DFT results

Q: What does GGA-PBEsol give for the band of the symmetric Si-C stretch of CH3 bonded to Si (one mode per cell) at the reacting site after the step Si-H* + SiMe3(NMe2) → Si-SiMe3* + HNMe2 on Si(100)-(2×1), with one H on each dimer atom (1.2 nm² cell) (remark: the product may have lower forms)?
A: The harmonic normal-mode frequency is 615 1/cm.

Task: estimate the ωB97X-D3(BJ) result for gaseous NO3⁺ (triplet, in loosely held pieces, cation of: the neutral radical of the nitrato ligand).
Answer: harmonic frequency 1 of 6 (lowest to highest) 112 1/cm, harmonic frequency 2 of 6 (lowest to highest) 134 1/cm, harmonic frequency 3 of 6 (lowest to highest) 626 1/cm, harmonic frequency 4 of 6 (lowest to highest) 667 1/cm, harmonic frequency 5 of 6 (lowest to highest) 1500 1/cm and harmonic frequency 6 of 6 (lowest to highest) 2502 1/cm

Q: What does GGA-PBEsol give for the band of the symmetric C-H stretch of CH3 bonded to N (4 modes per cell) at the reacting site before the step O-Hf(C5H5)(NMe2)2* → O-HfH(C5H5)(NMe2)* + MeN=CH2 (earlier: HfCp(NMe2)3 binds at O-H and loses NMe2 as HNMe2) on SiO<sub>2</sub>(101) (α-cristobalite, 4.9 single silanols/nm²) (1.6 nm² cell) (remark: such values missed their lab check in r2SCAN+rVV10)?
A: The harmonic vibrational frequency (intensity-weighted average) is 2887 1/cm.

Task: estimate the ωB97X-D3(BJ) result for gaseous AsCl2Br⁺ (doublet, cation of: bromodichloroarsine).
Answer: harmonic frequency 1 of 6 (lowest to highest) 123 1/cm, harmonic frequency 2 of 6 (lowest to highest) 142 1/cm, harmonic frequency 3 of 6 (lowest to highest) 172 1/cm, harmonic frequency 4 of 6 (lowest to highest) 336 1/cm, harmonic frequency 5 of 6 (lowest to highest) 475 1/cm and harmonic frequency 6 of 6 (lowest to highest) 497 1/cm